We ran DD-PBE0 on HSE06 geometries on the La-vacancy pair (La_Zr–V_O) in zircon (ZrSiO₄) (charge -2, spin 1/2, about Cs symmetry, nucleus: O with 1 Si at 1.69 Å and 2 Zr at 2.11 to 2.32 Å, 2.32 Å from the atom with the most spin) and found that its isotropic hyperfine interaction with the oxygen-17 nucleus is 10.4 MHz, its ¹⁷O anisotropic hfi parameter (A∥ − a)/2 is 1.08 MHz, its ¹⁷O quadrupolar coupling constant C_Q is -2.50 MHz and its Voronoi spin population of the atom is 0.005 electrons. We ran G0W0@ωB97X-D3(BJ)//ωB97X-D3(BJ) on gaseous Fe(C2Me2)(CO)4 (name: (2-butyne)tetracarbonyliron) (remark: not checked against measurements) and found that its vertical ionization energy from occupied level 7 (counted from the HOMO, degenerate levels as one) is 14.2 eV, its vertical ionization energy from occupied level 8 (counted from the HOMO, degenerate levels as one) is 14.4 eV, its vertical ionization energy from occupied level 9 (counted from the HOMO, degenerate levels as one) is 14.7 eV, its vertical ionization energy from occupied level 10 (counted from the HOMO, degenerate levels as one) is 14.7 eV, its vertical ionization energy from occupied level 11 (counted from the HOMO, degenerate levels as one) is 14.7 eV and its vertical ionization energy from occupied level 12 (counted from the HOMO, degenerate levels as one) is 14.9 eV.